{"formula": "orthorhombic NaIrO3", "sg": "#63", "xc": "r²SCAN, from the optical spectrum", "conduction-electron plasma energy [eV]": 3.08}
{"formula": "tetragonal Mg4Cd2In2Te", "sg": "#139", "case": "wavelength: 800, thickness: 10", "xc": "PBE, from the optical spectrum", "conduction-electron plasma energy [eV]": 6.05}
{"formula": "Sr2AlSiC6", "sg": "P-6m2", "case": "wavelength: 532, thickness: 10", "xc": "PBEsol, from the optical spectrum", "conduction-electron plasma energy [eV]": 3.95}
{"formula": "tetragonal BaAl2Si2", "sg": "#139", "case": "wavelength: 532, thickness: 10", "xc": "PBEsol, from the optical spectrum", "conduction-electron plasma energy [eV]": 4.30}
{"formula": "monoclinic HfTa15O35", "sg": "#6", "xc": "r²SCAN, from the optical spectrum", "conduction-electron plasma energy [eV]": 1.17}
{"formula": "rhombohedral LiMgPt2Sb2", "sg": "#160", "xc": "r²SCAN, from the optical spectrum", "conduction-electron plasma energy [eV]": 6.63}
{"formula": "hexagonal CsOs3O9", "sg": "#191", "case": "wavelength: 633, thickness: 10", "xc": "r²SCAN, from the optical spectrum", "conduction-electron plasma energy [eV]": 4.98}
{"formula": "rhombohedral HgTi2Si2N5", "sg": "#166", "case": "wavelength: 633, thickness: 10", "xc": "PBEsol, from the optical spectrum", "conduction-electron plasma energy [eV]": 4.23}